First-principles data

Crystal, Space group, Case, Functional, Result, expt.
ordered Hf0.75Zr0.25O2, Pmm2, -, MACE-MPA-0+D3(BJ) (machine-learned potential), volume 11.2 Å³/atom, -
PdPtGeSi, P21/m, using the PtNiGeSi cell parameters, DFT (PBE), N(E) within ~0.2 eV of EF 0.261 states/eV per atom, -
ZnCd2S3, C2, (001) plane strained biaxially by -1%, Stillinger-Weber (force field), volume 22.8 Å³/atom, -
InB5N6, P-62m, -, r2SCAN+D3(BJ), conduction-band effective mass 0.40 m0, -
AlGa3In2Sb6, P3m1, -, SevenNet-0 (machine-learned potential), G_VRH 13.57 GPa; E_Hill 36.54 GPa; C11 56.49 GPa; C12 31.61 GPa; C13 28.90 GPa; C33 65.14 GPa, -
LaYTe3, P3m1, -, MACE-MPA-0 (machine-learned potential), volume 35.7 Å³/atom, -
Al2LuLaO6, I-42m, under an applied pressure of 1.5 GPa, SevenNet-0 (machine-learned potential), lowest zone-center optical phonon frequency (negative if imaginary) -136.6 cm⁻¹, -
NiAs-type chromium(II) telluride, P63/mmc, moments aligned ferromagnetically, DFT (PBE), total magnetic moment per atom 1.78 μ_B/atom, "CrTe (B8_1 (NiAs type), P63/mmc): saturation moment per atom = 1.23 μB (given as 2S)"
In3GaSbBi3, Pmm2, uniaxial [100] strain of -1%, DFT (PBEsol), a 4.768 Å; b-axis lattice constant 4.841 Å; c-axis length 9.635 Å; ρ_calc 8.683 g/cm3; mean nearest-neighbour distance 3.048 Å; shortest Bi–neighbor distance in the first coordination shell 3.047 Å, -
LiBiO3, R-3, on the lattice of LiNbO3, DFT (r2SCAN), calculated Eg (direct) 2.240 eV, unstrained LiBiO3 (Pccn): optical gap = 1.63 eV (diffuse reflectance)
ScGaN2, R-3m, -, DFT (PBEsol), total-energy difference E − E(ordered Fd-3m) -6.141 meV per atom, -
ZnPtSr, Ima2, (001) plane strained biaxially by +0.8%, DFT (PBE), calculated band-gap energy 0.00 eV, -